Q: What does r²SCAN molecular dynamics give for one impact of a neutral 25 eV H atom on initially clean buckled-dimer Si(100)-p(2×2) with 10.2 Cl atoms added per nm² (normal incidence, aim point 0.1 Å from the highest-lying Si, line–atom distances 1.85 Å (Cl, 1.0 Å above top) and 0.10 Å (Si, at top), 0 K slab, depth = distance below the highest host atom, negative when above) (remark: the pseudopotentials make the closest collision's repulsion too low; one trajectory, not a mean)?
A: The kinetic energy of the substrate at t = 0.1 fs is 0.00 eV, the kinetic energy of the substrate at t = 1 fs is 0.00 eV, the kinetic energy of the substrate at t = 2 fs is 0.00 eV, the kinetic energy of the substrate at t = 2.9 fs is 0.00 eV, the kinetic energy of the substrate at t = 3.9 fs is 0.04 eV and the kinetic energy of the substrate at t = 4.6 fs is 0.93 eV.